DFT results

bare Ir(111), surface Ir atom (bonded to 9 Ir, and to C and Al of the adsorbate; 0.2 Å above the adsorbate-free surface's top heavy atom) beside the adsorbed product of the step AlHMe2 → AlMe2* + H*, coverage 0.98 per nm² by PBEsol ΔSCF on r2SCAN+rVV10 geometries (remark: its lab check passed, but had no case like this; the product may have lower forms) -> Ir 4f7/2 BE (vs. E$_F$, one-point calibration to experiment) 60.56 eV, ΔBE(Ir 4f7/2) vs. the substrate peak -0.25 eV